Computed values

| compound | symmetry | case | theory | result |
|---|---|---|---|---|
| Cd3ZnS3Te | R3m | - | r2SCAN meta-GGA | lattice parameter a 8.345 Å; cell parameter along the c axis 10.37 Å |
| Be17Hf2 | R-3m | Ti(Hf) center, 1 in 4 | r2SCAN meta-GGA | lattice parameter a 7.438 Å; cell parameter along the c axis 10.85 Å; ⟨d⟩ from the doped site to its 19 NNs 2.721 Å; relative variation of the volume per atom -1.191 % |